* Mg3Ta5Au4 (space group P4/mmm, No. 123): GGA-PBEsol mass per unit volume 13.93 g/cm3, E_compound − E_competing phases 41 meV atom⁻¹, total density of states (TDOS) at EF 0.64 per eV per atom
* Pd2B (space group Pnnm, No. 58): r²SCAN mass per unit volume 9.76 g/cm3, E_compound − E_competing phases -32 meV atom⁻¹, E_coh 5.07 eV/atom, total density of states (TDOS) at EF 0.26 per eV per atom; vs measured: density 9.93 g/cm³ (orthorhombic, theoretical density from lattice)
* Hf3CN (space group C2/m, No. 12): r²SCAN mass per unit volume 12.99 g/cm3, E_compound − E_competing phases -10 meV atom⁻¹, E_coh 7.64 eV/atom, total density of states (TDOS) at EF 0.29 per eV per atom
* Ta2Mo4C3N3 (space group Pmm2, No. 25): r²SCAN mass per unit volume 10.93 g/cm3, E_compound − E_competing phases 12 meV atom⁻¹, E_coh 6.94 eV/atom, total density of states (TDOS) at EF 0.13 per eV per atom
* Y3Co2B2N3 (space group I4/mmm, No. 139): r²SCAN mass per unit volume 6.25 g/cm3, E_compound − E_competing phases -3 meV atom⁻¹, E_coh 6.16 eV/atom, total density of states (TDOS) at EF 0.21 per eV per atom
* Sc4AlP5 (space group I4/m, No. 87): r²SCAN mass per unit volume 3.27 g/cm3, E_compound − E_competing phases 132 meV atom⁻¹, E_coh 5.03 eV/atom, total density of states (TDOS) at EF 0.10 per eV per atom
* MgSn2F6 (space group Pmn2_1, No. 31): r2SCAN+rVV10 mass per unit volume 4.71 g/cm3, E_compound − E_competing phases 28 meV atom⁻¹, E_coh 4.46 eV/atom
* Co2GaRh3S8 (space group R-3m, No. 166): r2SCAN+rVV10 mass per unit volume 5.25 g/cm3, E_compound − E_competing phases 7 meV atom⁻¹, E_coh 4.57 eV/atom
* Ta2Nb2V7Ge (space group P-3m1, No. 164): r²SCAN mass per unit volume 9.03 g/cm3, E_compound − E_competing phases -2 meV atom⁻¹, E_coh 5.67 eV/atom, total density of states (TDOS) at EF 0.84 per eV per atom
* Sc2TiS5 (space group C2/m, No. 12): rev-vdW-DF2 mass per unit volume 2.97 g/cm3
* huntite-type YGa3(BO3)4 (space group R32): r2SCAN+rVV10 mass per unit volume 4.66 g/cm3, E_compound − E_competing phases 10 meV atom⁻¹, E_coh 6.29 eV/atom
* ordered BeGeAs1.5P0.5 (space group C2, No. 5): r²SCAN mass per unit volume 4.54 g/cm3, E_compound − E_competing phases 3 meV atom⁻¹, E_coh 3.68 eV/atom
* Bi2PdGeSb2O12 (space group P312): r2SCAN+rVV10 mass per unit volume 7.42 g/cm3, E_compound − E_competing phases 15 meV atom⁻¹, E_coh 4.41 eV/atom
* L12 VNi3: r²SCAN mass per unit volume 8.57 g/cm3, E_compound − E_competing phases 66 meV atom⁻¹, E_coh 4.82 eV/atom, total density of states (TDOS) at EF 1.06 per eV per atom
* Pb3O2(SO4) (space group P2_1/m, No. 11): r²SCAN mass per unit volume 7.50 g/cm3, E_compound − E_competing phases 7 meV atom⁻¹, E_coh 4.31 eV/atom; vs measured: density 7.59 g/cm³ (β, monoclinic)
* Zn3MoO6 (space group R3): r2SCAN+U mass per unit volume 5.98 g/cm3, E_compound − E_competing phases 67 meV atom⁻¹